Simulation summary

Q: What does r2SCAN shifted to the HSE06 gap with spin–orbit coupling give for YBiTe3 (space group P21/m, no. 11)?
A: The refractive index at 589 nm at 48° to the c axis is 4.14, the nb(589 nm) is 4.16 and the n(589 nm) at 36° from the a axis is 4.30.

Task: estimate the r2SCAN shifted to the HSE06 gap result for Pb2PtF8 (space group C2/m, no. 12).
Answer: n(589 nm) at 28° from the a axis 1.78, nb(589 nm) 1.87 and refractive index at 589 nm at 60° to the c axis 1.88